Crystal; Symmetry; System; Functional; Remark; Result
w-aluminum nitride; -; Si-Mg pair (SiAl–MgAl), charge +1, spin 1/2, about C1 symmetry, nucleus: Al with 4 N at 1.89 to 1.90 Å, 2.87 Å from the atom with the most spin; PBEsol on HSE06 geometries; the sign means little, as η is near 1; quadrupole coupling eQVzz/h of ²⁷Al 1.38 MHz
alpha-Al2O3; R-3c; La on Al's site next to Mg on Al's site, charge 0, spin 1/2, about C1 symmetry, nucleus: Al with 6 O at 1.79 to 2.00 Å, 1.97 Å from the atom with the most spin; r2SCAN on HSE06 geometries; -; "quadrupole coupling eQVzz/h of ²⁷Al 4.26 MHz; net spin on the atom (in its Voronoi cell) -0.007 electrons"